Calculated properties

Crystal, Symmetry, System, Theory, Remark, Result
N1 Nb1, P-6m2, "Mo diffusion by exchange with a vacancy, Nb-site species + V_Nb pair, chemical-potential range cut off by elemental precipitation or spontaneous vacancies, stability against other compounds not imposed", optB86b-vdW on r2SCAN geometries, the same calculation in r2SCAN missed its lab check; diffusion in real samples may be far faster, Nb-rich activation energy for diffusion via equilibrium vacancies 6.85 eV; N-rich activation energy for diffusion via equilibrium vacancies 4.18 eV
Cl on O's site in amorphous In-Ga-Zn oxide (In:Ga:Zn = 2:1:1), -, "mean over sites, Fermi level at the conduction band minimum, against ½Cl2 and ½O2", HSE06 (relaxed in HSE06), "a learned potential made the glass; not checked against measurements; some of its traps are shallow in r2SCAN, and may ionise in a larger cell", formation energy in charge state -1 2.89 eV
cleavage of free ZrF3Cl⁺ into ZrF3 and Cl with the charge retained on the Cl fragment, -, -, ωB97M-V//ωB97X-D3(BJ), not checked against measurements, dissociation energy at 0 K 6.21 eV
amorphous indium gallium zinc oxide (In:Ga:Zn = 2:1:3 in atomic ratio) with interstitial oxygen, -, "at a site where it rests at charge 0 as a peroxide ion, with O bonded to In at 2.16 Å, In at 2.25 Å, In at 2.29 Å, and O bonded to Zn at 2.07 Å, Zn at 2.10 Å", HSE, "a learned potential made the glass; not checked against measurements, and a related check on crystals missed; a single hole may be bound too weakly; one site in one model; a lower form of another sort isn't counted", (0/−1) level's depth below the conduction band minimum 0.30 eV; (0/−1) level relative to the valence band maximum 1.93 eV
a-SiO2 slab with 4.1 surface OH per nm², -, "reaction O-H* + Mo(NtBu)2(NMe2)2 → O-Mo(NtBu)2(NMe2)* + HNMe2 (Mo(NtBu)2(NMe2)2 = bis(tert-butylimido)bis(dimethylamido)molybdenum) at a full inhibitor layer of butylphosphonic acid (bound by BuPO3H2 + OH* → PC4H10O3* + H2O; 3.4 per nm²), at a gas pressure of 10 Pa, in a 1.45 nm² simulation cell", transition-state theory on optB88-vdW//r2SCAN+rVV10, "not checked against measurements; from a constrained structure, not a true saddle; one patch of a glass that a learned potential made; the slab has a lower form; with estimated vibrations", "lg(k/s⁻¹) for the reaction starting from the adsorbed state, 250 °C -40.7"
a-Al2O3 slab with 7.2 surface OH per nm², -, "reaction OH* + imidazole → N2C3H3* + H2O, simulation cell cross-section 1.11 nm²", optB88-vdW//r2SCAN+rVV10, not checked against measurements; one patch of a glass that a learned potential made; other bonds change too; the slab has a lower form, "ΔE_rxn (separated reactants → adsorbed products) -0.05 eV; reaction energy including product desorption, relative to the separated reactants 0.90 eV; product desorption energy 0.95 eV"
Hf-site Zn near the a-HfO2/a-In3GaZn2O8 interface, -, "5.8 Å deep in the a-HfO2 layer measured from interface 2, bonded to 6 O", HSE, one site in one model; this method missed its lab check, (0/-2) charge transition level above the VBM of amorphous In3GaZn2O8 1.30 eV; energy from the 0/-2 transition level up to the amorphous In3GaZn2O8 CBM 0.97 eV; (0/-2) charge transition level above the VBM of amorphous HfO2 1.20 eV; energy from the 0/-2 transition level up to the amorphous HfO2 CBM 4.35 eV
amorphous oxide of Ga and Zn in the atomic ratio 1:5, -, "O atom (of a hydroxyl; neighbours Zn at 2.05 Å (which has 4 O), Zn at 2.06 Å (3 O), Zn at 2.22 Å (4 O); H at 0.975 Å; 0.98 Å from the defect) at an O vacancy holding two H (charge +2; as one H on metal and a hydroxyl; the missing O was bonded to 4 Zn; nearest metals Zn at 2.1 Å, Zn at 2.2 Å, Zn at 2.3 Å, Zn at 2.8 Å and Zn at 3.7 Å)", r²SCAN, such values missed their lab check; a learned potential made the glass, ¹⁷O C_Q -5.53 MHz; electric field gradient asymmetry parameter 0.16
a-InGaZnO (In:Ga:Zn = 2:1:2), -, "O atom (neighbours Ga at 1.83 Å (which has 4 O), Ga at 1.83 Å (4 O), In at 2.14 Å (6 O)), defect-free quenched configuration #3, spectral broadening 1 eV, measured ZnO peak used as the energy calibration standard", LAK with a full core hole on r2SCAN geometries, such values missed their lab check; a learned potential made the glass, oxygen K-edge photoabsorption onset (defined by σ reaching 0.25 Mb) 532.84 eV; intensity-weighted mean energy of the O K-edge absorption (528–548 eV) 538.88 eV; location of the 1st of 2 maxima in the O K-edge absorption cross-section 535.0 eV; O K-edge photoabsorption peak location (no. 2 of 2) 537.8 eV
gaseous GaHF2⁺, -, "doublet, rearranged, cation of: difluorohydridogallium", ωB97X-D3(BJ), -, E_ZPE 0.360 eV
"amorphous Si2N2O (1.7 NH2/nm², 3.4 OH/nm², 3.4 NH/nm²)", -, "reaction O-H* + MoO2Cl2 → O-MoO2Cl* + HCl at a full inhibitor layer of (dimethylamino)trimethylsilane (bound by SiMe3(NMe2) + H* → SiC3H9* + C2H7N; 2.5 per nm²), less one molecule per cell,, at a gas pressure of 10 Pa, in a 1.18 nm² simulation cell", transition-state theory on r2SCAN+rVV10, not checked against measurements; its edge-sharing tetrahedra may be unusually reactive; one patch of a glass that a learned potential made; the slab has a lower form; with estimated vibrations, "Arrhenius activation energy of the reaction from the adsorbed state at 400 °C 0.53 eV; log10 of the pre-exponential factor for the reaction from the adsorbed state in s⁻¹ at 400 °C 13.2; lg(k/s⁻¹) for the reaction starting from the adsorbed state, 400 °C 9.3; log10 of the reaction probability per surface collision at 400 °C -1.1"
gas-phase reaction Ta(NEt2)5 + H2O → Ta(NEt2)4(OH) + HNEt2, -, -, PBE0-D3(BJ), -, magnitude of the imaginary frequency at the transition state 636 cm⁻¹; RTS(O-H) for bond breaking 1.117 Å; RTS(Ta-N) for bond breaking 2.265 Å; RTS(N-H) for bond formation 1.436 Å; RTS(Ta-O) for bond formation 2.309 Å